Q: What does MACE-MPA-0 (machine-learned potential) give for monoclinic In₃AlGaP₂As₃ (Pm)?
A: The bulk modulus B is 61 GPa.

Q: What does MACE-MPA-0 (machine-learned potential) give for rhombohedral BaFe₂P₂O₈ (R3̄)?
A: The bulk modulus B is 71 GPa.

Task: estimate the MACE-MPA-0 (machine-learned potential) result for monoclinic Sr₆Te₃S₂Se (C2).
Answer: bulk modulus B 36 GPa

Task: estimate the AM05 result for tetragonal MgAg₂TiS₄ (I4̄).
Answer: bulk modulus B 62 GPa

Q: What does PBEsol give for cubic TaRuCoZn (F4̄3m)?
A: The bulk modulus B is 241 GPa.

Task: estimate the SevenNet-0+D3(BJ) (machine-learned potential) result for monoclinic Sn₃S₂Se₄ (C2/m).
Answer: bulk modulus B 34 GPa

Q: What does PBEsol give for rhombohedral InGaNAs (R3m)?
A: The bulk modulus B is 85 GPa.

Q: What does PET-MAD-S 1.6 (machine-learned potential) give for hexagonal YPd₂Si (P6₃/mmc)?
A: The bulk modulus B is 131 GPa.

Q: What does PET-OMat-S (machine-learned potential) give for orthorhombic Cs₂MgCdSbAs (I2₁2₁2₁)?
A: The bulk modulus B is 16 GPa.

Q: What does SevenNet-0 (machine-learned potential) give for cubic LiFe₃C (Pm3̄m)?
A: The bulk modulus B is 143 GPa.

Q: What does PET-OMAD-S (machine-learned potential) give for Be8HfZr3 (Fmmm)?
A: The bulk modulus B is 105 GPa.

Q: What does PBEsol give for tetragonal CsKMg₂As₂ (P4mm)?
A: The bulk modulus B is 22 GPa.

Q: What does PET-OMat-S+D3(BJ) (machine-learned potential) give for tetragonal Cd₄S₂TeSe (I4̄)?
A: The bulk modulus B is 52 GPa.

Task: estimate the PBEsol result for BaZnS2 (P42/m).
Answer: bulk modulus B 31 GPa

Q: What does r2SCAN give for orthorhombic MgFeAlO₄ (Imma) (remark: not the ground state)?
A: The bulk modulus B is 195 GPa.

Q: What does PBEsol give for orthorhombic CdHg₂S₃ (Cmc2₁)?
A: The bulk modulus B is 60 GPa.

Task: estimate the r2SCAN result for monoclinic BaSeAs₂O₈ (C2/m).
Answer: bulk modulus B 57 GPa

Task: estimate the PET-MAD-S 1.6 (machine-learned potential) result for triclinic Ti₄Ta₃MoC₆ (P1).
Answer: bulk modulus B 202 GPa

Task: estimate the PET-OMat-S (machine-learned potential) result for Mg2Cd3S4Se (R3m).
Answer: bulk modulus B 51 GPa

Q: What does PBEsol give for rhombohedral RuCo₃Cu (R3m)?
A: The bulk modulus B is 229 GPa.

Q: What does PBEsol give for monoclinic Sc₂AlInN₄ (Pm)?
A: The bulk modulus B is 151 GPa.

Task: estimate the PET-OMat-S (machine-learned potential) result for monoclinic MoWNi₈ (P2/m).
Answer: bulk modulus B 204 GPa

Q: What does HSE06 give for tetragonal AlInN₂ (P4/mmm)?
A: The bulk modulus B is 227 GPa.

Task: estimate the SevenNet-0 (machine-learned potential) result for hexagonal Y₂Ni₂Te (P6̄m2).
Answer: bulk modulus B 66 GPa